{"formula": "InClBr2", "sg": "C2", "case": "free-standing 2D crystal, N = 2 layers", "xc": "rVV10", "energy of cleavage [J/m2]": 0.2}
{"formula": "Sr2Au", "sg": "I4/mcm", "xc": "PBEsol", "density of electronic states g(E) within roughly 0.4 eV on either side of the Fermi level [states/eV per atom]": 0.789}
{"formula": "(100) EuI2 surface", "sg": "Pnma", "case": "12.1 Å slab", "xc": "HISS", "largest local magnetic moment (spin contribution) [μB]": 6.985}
{"formula": "PtTiNb2S8", "sg": "P3m1", "case": "neutral O at an interstitial site, supercell of 36 atoms", "xc": "r2SCAN", "density of electronic states g(E) within roughly 0.4 eV on either side of the Fermi level [states/eV per atom]": 0.355}
{"formula": "(10-10) Ti3Co2Ga3 surface", "sg": "P-62m", "case": "17.1 Å slab", "xc": "PET-OMat-S (machine-learned potential)", "surface energy [J/m2]": 2.1}
{"formula": "AlGa4P2As3", "sg": "Cm", "xc": "r2SCAN", "formation enthalpy [eV per atom]": -0.5}
{"formula": "Hf2PtSe4Te2", "case": "neutral Te-on-Se antisite (site 2 of 4) in a sheet, 27-atom cell", "xc": "LDA", "electron affinity χ [eV]": 4.8}
{"formula": "VNbO4", "sg": "P2/c", "xc": "HSE06", "closest atom–atom distance [Å]": 1.884}
{"formula": "Ba6ScPbO2", "sg": "Fm-3m", "xc": "N12", "isotropic aggregate VS [km/s]": 1.758, "θD^el [K]": 181.3}
{"formula": "Mg2AgPd3Zn2", "sg": "Fmmm", "xc": "PET-OMat-S (machine-learned potential)", "isotropic aggregate VS [km/s]": 2.189, "θD^el [K]": 292.6}
{"formula": "Cs3Li2Br5", "sg": "Cm", "case": "I substituting for Br (3-fold site), 1 in 15", "xc": "PBEsol", "energy of substitution [eV]": 0.6}
{"formula": "(001) TlZnCl3 surface", "sg": "C2/m", "case": "14.6 Å slab", "xc": "r2SCAN", "surface energy [J/m2]": 0.1}
{"formula": "Mg6MnGa2", "case": "slab model of the (10-10) surface, slab thickness of about 14 Å, indexed in the ordered cell, Ga atoms nearest the surface replaced with In", "xc": "PBEsol", "work function Φ [eV]": 3.9}
{"formula": "MgNi4Sb", "sg": "F-43m", "case": "Ag substituting for Mg, 1 in 4", "xc": "PBEsol", "density of electronic states g(E) within roughly 0.4 eV on either side of the Fermi level [states/eV per atom]": 1.028}
{"formula": "BaSr2Ca4", "sg": "P3m1", "xc": "HISS", "density of electronic states g(E) within roughly 0.2 eV on either side of the Fermi level [states/eV per atom]": 0.927}
{"formula": "Mn2Ga2Si", "case": "(0001) film, about 10 Å thick (on the ordered crystal's own axes), with Pb for the outermost Ga", "xc": "r2SCAN", "remark": "doubtful", "work function Φ [eV]": 3.7}
{"formula": "(0001) CdO surface", "sg": "P63/mmc", "case": "11.8 Å slab", "xc": "LDA", "IP [eV]": 5.5}
{"formula": "NaSrRu2O6", "sg": "Pmc21", "case": "neutral Na vacancy, supercell of 40 atoms", "xc": "PBEsol", "largest local magnetic moment (spin contribution) [μB]": 0.677}
{"formula": "SiAsS", "case": "neutral As-on-S antisite in a sheet, 36-atom cell, from the pure elements", "xc": "HSE06", "defect formation enthalpy ΔHf [eV]": 1.9}
{"formula": "Cd4Zn4Te3S5", "sg": "Cm", "xc": "r²SCAN-L", "remark": "doubtful: it includes the strain energy of another functional's geometry", "formation enthalpy [eV per atom]": -0.7}
{"formula": "Au2Cu3InSn6", "sg": "Cm", "case": "neutral Cu vacancy (next to 1 Au, 1 Cu and 6 Sn), supercell of 36 atoms", "xc": "r²SCAN+D3(BJ)+SOC", "density of electronic states g(E) within roughly 0.4 eV on either side of the Fermi level [states/eV per atom]": 0.348}
{"formula": "gamma-PdCl2", "case": "free-standing 2D crystal, N = 2 layers", "xc": "rev-vdW-DF2", "theoretical band gap [eV]": 0.6}
{"formula": "La2RhSn4", "sg": "Amm2", "xc": "BEEF-vdW", "remark": "doubtful: it includes the strain energy of another functional's geometry", "formation enthalpy [eV per atom]": -0.7}
{"formula": "MgCoZn11", "sg": "P-1", "xc": "PBEsol", "density of electronic states g(E) within roughly 0.4 eV on either side of the Fermi level [states/eV per atom]": 0.349}
{"formula": "FeCo8", "sg": "I4/mmm", "case": "(100) surface, 14.8 Å film", "xc": "r2SCAN", "remark": "doubtful: it includes the strain energy of another functional's geometry", "surface energy [J/m2]": 2.8}
{"formula": "(100) Mg2CdS2Se surface", "sg": "Cmc21", "case": "18.5 Å slab", "xc": "PBEsol", "IP [eV]": 6.2}
{"formula": "Ga5As2Sb3", "sg": "I-4m2", "case": "(100) surface, 6.3 Å film", "xc": "r²SCAN+rVV10", "surface energy [J/m2]": 0.7}
{"formula": "LiCNS", "sg": "Pnma", "case": "neutral Li vacancy, supercell of 32 atoms", "xc": "B1WC", "remark": "doubtful", "M_tot per cell [μB]": 0.500, "largest local magnetic moment (spin contribution) [μB]": 0.097}
{"formula": "(010) Pd4Au3Sn2 surface", "sg": "C2/m", "case": "6.2 Å slab", "xc": "r2SCAN", "work function Φ [eV]": 4.7}
{"formula": "(0001) Ni3Sn-type La3Al surface", "sg": "P63/mmc", "case": "10.7 Å slab", "xc": "r2SCAN", "surface energy [J/m2]": 0.8}
{"formula": "(001) Tl2CO3 surface", "sg": "C2/m", "case": "12.8 Å slab", "xc": "SevenNet-l3i5 (machine-learned potential)", "surface energy [J/m2]": 0.1}
{"formula": "BaZn2Al", "sg": "R-3m", "case": "neutral Al antisite on the Zn site, supercell of 32 atoms", "xc": "r2SCAN", "density of electronic states g(E) within roughly 0.4 eV on either side of the Fermi level [states/eV per atom]": 0.584}